First-principles data

- orthorhombic BaMg<sub>2</sub>Cu in No. 63: DFT (r2SCAN) states at the Fermi level per eV per atom of its element (Ba 5d) 0.97, states at the Fermi level per eV per atom of its element (Cu 3d) 0.056
- C16H18OS in P-1: r2SCAN+rVV10 shifted to the HSE06 gap refractive index at 589 nm (at 27° from b) 1.68, refractive index at 589 nm (at 6° from a) 1.81, refractive index at 589 nm (at 19° from c) 1.86